Simulation summary

[r2SCAN+rVV10] Sb(0001) on top of C-terminated WC(0001) (tungsten carbide structure): interfacial work of separation = 1.65 J m-2, work of adhesion Wad (at most 2γ_metal) = 0.60 J m-2, contact angle θ = 0 deg, interface spacing = 1.69 Å
[r2SCAN+rVV10] YB4(100) deposited on SrMg2Sb2(0001) (remark: this method failed a lab check: work of separation): interfacial work of separation = 1.61 J m-2
[r2SCAN+rVV10] BaSnF6(10-10) deposited on BaTe(100): interfacial work of separation = 0.37 J m-2, shortest interatomic distance across the interface = 2.67 Å, interfacial dipole = 0.05 eV
[r2SCAN+rVV10] Pm-3m VIr3(100) on P4/mmm BaNb7O9(001): interfacial work of separation = 2.13 J m-2, shortest interatomic distance across the interface = 2.15 Å, Φ(film) − Φ(substrate) = 2.27 eV